Simulation summary

crystal & symmetry & system & method & remark & result \\
\hline
monoclinic Sr$_2$FeNbO$_6$ & C2/m & +1.2% uniaxial strain along [010] & r2SCAN & not the ground state & volume 12.6 Å³/atom \\
hexagonal CrSi$_2$ & - & -0.5% uniaxial strain along [0001] & r2SCAN & - & mean transverse strain 0.111 % \\
K4Li2AlGaP4 & I222 & at 4 GPa & HSE06 & - & calculated smallest direct gap 2.816 eV; hole mass (harmonic mean over directions) 0.947 m_e \\
orthorhombic IrGa$_2$O$_6$ & Pnnm & - & r2SCAN & - & formation energy -1.37 eV/atom \\
hexagonal BaAu$_3$Ni$_2$ & P6/mmm & - & HSE06 & - & shear modulus (Hill average) 42.35 GPa; Young's modulus (Hill average) 111.6 GPa; elastic constant C11 144.2 GPa; elastic constant C12 75.98 GPa; elastic constant C13 76.05 GPa; elastic constant C33 177.7 GPa \\
monoclinic MgGeO$_3$ & P2$_1$/m & +3% uniaxial strain along [010] & r2SCAN+D3(BJ) & - & energy relative to the unstrained cell 9.062 meV/atom; uniaxial stress, positive in tension 8.205 GPa \\
tetragonal CaGa$_2$Sb & P4/mmm & - & r2SCAN+SOC & - & volume 23.0 Å³/atom \\
rhombohedral InGa$_4$N$_3$Bi$_2$ & R3m & - & MACE-MPA-0 (machine-learned potential) & - & formation energy -0.03 eV/atom \\